DFT results

| compound | space group | method | result | observed |
|---|---|---|---|---|
| defect chalcopyrite CdIn2Te4 | - | HSE06 | calculated least direct gap 1.67 eV; calculated band gap with spin-orbit coupling 1.36 eV | smallest direct gap 1.25 eV (293 K, unpolarized, optical absorption), band gap 1.15 eV (293 K, indirect, unpolarized, optical absorption) |
| cubic LiBH4 | F-43m, No. 216 | HSE06 | calculated least direct gap 8.53 eV | - |